| Crystal | Space group | System | Functional | Remark | Smallest-magnitude principal value of the ²⁹Si hyperfine tensor [MHz] | Intermediate-magnitude principal value of the ²⁹Si hyperfine tensor [MHz] | Largest-magnitude principal component of A(²⁹Si) [MHz] |
|---|---|---|---|---|---|---|---|
| Si | - | Zn at a substitutional site adjacent to Zn at a substitutional site (Zn(Si)–Zn(Si)), charge +1, spin 1/2, about C2h symmetry, nucleus: Si with 3 Si at 2.34 to 2.36 Å and 1 Zn at 2.37 Å, with the most spin, mean of 2 alike | HSE06 | probably depends on the cell's size; sensitive to the k-mesh; the isotropic part lacks core polarization | -15.9 | -16.2 | -61.6 |
| beta-N4Si3 | P63/m, No. 176 | substitutional C impurity at the Si site adjacent to a substitutional P impurity at the Si site (C(Si)–P(Si)), charge 0, spin 1/2, about C1 symmetry, nucleus: Si with 4 N at 1.73 to 1.77 Å, 3.0 Å from the atom with the most spin | HSE06 | the isotropic part lacks core polarization | -68.9 | -69.1 | -81.0 |
| sinoite (N2OSi2) | - | N antisite on the O site adjacent to interstitial H (N(O)–H(i)), charge -1, spin 1/2, about Cs symmetry, nucleus: Si with 1 O at 1.63 Å and 3 N at 1.71 to 1.73 Å, 3.02 Å from the atom with the most spin, mean of 2 alike | HSE06 | this charge is never the stable one; the isotropic part lacks core polarization | -49.9 | -50.2 | -56.9 |
| 4H-CSi | - | substitutional Cr impurity at the Si site (Cr(Si)), 4H polytype, charge -2, spin 2, on the quasi-cubic site of Si, about C3v symmetry, nucleus: Si with 4 C at 1.81 to 1.90 Å, 3.08 Å from the atom with the most spin, mean of 6 alike | HSE06 | the isotropic part lacks core polarization | -9.53 | -10.2 | -11.2 |
| alpha-quartz O2Si | P3221, No. 154 | native O interstitial adjacent to a native O interstitial (O(i)–O(i)), charge -1, spin 1/2, about C1 symmetry, nucleus: Si with 5 O at 1.63 to 2.03 Å, 2.03 Å from the atom with the most spin | HSE06 | the isotropic part lacks core polarization | 2.92 | 5.47 | 5.63 |
| zinc-blende Si0.5Ge0.5 | F-43m, No. 216 | substitutional B impurity at the Si site adjacent to a Si vacancy (B(Si)–V(Si)), an ordered alloy, charge -1, spin 1, about Cs symmetry, nucleus: Si with 4 Ge at 2.40 to 2.41 Å, 9.67 Å from the atom with the most spin, mean of 2 alike | HSE06 | the isotropic part lacks core polarization | -4.20 | -4.34 | -7.75 |